* Br1 F4 I3 Pb4 (space group I4mm): LDA mean atomic volume 23.2 A^3/atom
* Ni2 Si3 (space group P6₃/mmc): PET-OMat-S (machine-learned potential) lowest q = 0 optical phonon frequency ν_opt (minus sign if imaginary) 93.56 cm⁻¹